DyRbO₂ [R-3m, #166] was studied in GGA-PBEsol (remark: doubtful: the average over energy may be far from the value at the Fermi level itself, and can even change the other way), where its N(E) within ~0.2 eV of EF equals 1.257 states/eV per atom.

Within mBEEF, PbCu₂S₂Te [Imm2, #44] is found to have a N(E) within ~0.2 eV of EF of 0.736 states/eV per atom.

In₆Sr₂Si [P-3m1, #164] was studied in HSE, where its N(E) within ~0.2 eV of EF equals 0.393 states/eV per atom.

GaZn₃Y₄ [R-3m, #166] (ε_[1-100] = +3.6%, uniaxial) was studied in mBEEF, where its N(E) within ~0.2 eV of EF equals 0.801 states/eV per atom.

Pt₆Sc₂B [Fm-3m, #225] was studied in r2SCAN+SOC, where its N(E) within ~0.2 eV of EF equals 0.632 states/eV per atom.

Hf₂Si [I4/mcm, #140] was studied in HSE, where its N(E) within ~0.2 eV of EF equals 0.188 states/eV per atom.

Mg₂ZnTi [P4/mmm, #123] was studied in r²SCAN, where its N(E) within ~0.2 eV of EF equals 0.781 states/eV per atom and its average Fermi velocity equals 3.463 10⁵ m/s.

Within r²SCAN, NiAs-type SnIr ((11-20) biaxial strain, ε = -0.75%) is found to have a N(E) within ~0.2 eV of EF of 0.378 states/eV per atom, an average Fermi velocity of 8.099 10⁵ m/s, an E_strain of 1.822 meV atom⁻¹ and an average in-plane stress (σxx + σyy)/2 (tensile > 0) of -1.861 GPa.

Within GGA-PBEsol, cubic Laves phase YCo2 [Fd-3m] is found to have a N(E) within ~0.2 eV of EF of 1.318 states/eV per atom, a spin polarization near the Fermi level of -42.95 % and a largest atomic spin magnetic moment of 0.980 μB.

NiAs-type TiTe [P63/mmc] was studied in LDA, where its N(E) within ~0.2 eV of EF equals 0.825 states/eV per atom and its average Fermi velocity equals 2.047 10⁵ m/s.

Within r2SCAN-L, MoAs₂ [C2/m, #12] is found to have a N(E) within ~0.2 eV of EF of 0.362 states/eV per atom.

Within r²SCAN, Cr₂YGe₂ [I4/mmm, #139] is found to have a N(E) within ~0.2 eV of EF of 0.391 states/eV per atom and a largest atomic spin magnetic moment of 3.409 μB.

Al₃Rh₄Mg [Cmmm, #65] was studied in r²SCAN, where its N(E) within ~0.2 eV of EF equals 0.171 states/eV per atom.

VWSe₄ [Cmm2, #35] was studied in r2SCAN+rVV10, where its N(E) within ~0.2 eV of EF equals 0.482 states/eV per atom.

Within GGA-PBEsol, GaAg₂Au₂ [C2/c, #15] is found to have a N(E) within ~0.2 eV of EF of 0.320 states/eV per atom.

In₃MgBa [I-4m2, #119] (external pressure of 1 GPa) was studied in MN15-L, where its N(E) within ~0.2 eV of EF equals 0.329 states/eV per atom.

CoTi₂Sb [P2₁/m, #11] (in the Zr₂CoSb lattice) was studied in HSE, where its N(E) within ~0.2 eV of EF equals 0.436 states/eV per atom.

Within SCAN, Cu₆PtNb₂Ti [P4mm, #99] is found to have a N(E) within ~0.2 eV of EF of 0.781 states/eV per atom.

Within r2SCAN+D3(BJ), Ag₆Au [R-3m, #166] (external pressure of 7.5 GPa) is found to have a N(E) within ~0.2 eV of EF of 0.259 states/eV per atom.

Within AM05+U, LaNi2Ga [P63/mmc] is found to have a N(E) within ~0.2 eV of EF of 0.739 states/eV per atom.

Within LAK, AuZrF₆ [Fm-3m, #225] is found to have a N(E) within ~0.2 eV of EF of 0.777 states/eV per atom.

Within LDA, Mg2Au3Ag4 [C2/m] is found to have a N(E) within ~0.2 eV of EF of 0.239 states/eV per atom.

ordered W₁.₅Mo₁.₅Ni [P4mm, #99] (+4.5% shear, axes [001] and [110]) was studied in r²SCAN, where its N(E) within ~0.2 eV of EF equals 0.774 states/eV per atom, its E_strain equals 13.59 meV atom⁻¹ and its shear component of the stress tensor equals 6.671 GPa.

Within LDA, ordered PtSn₀.₅Si₀.₅ [P2₁/m, #11] is found to have a N(E) within ~0.2 eV of EF of 0.335 states/eV per atom.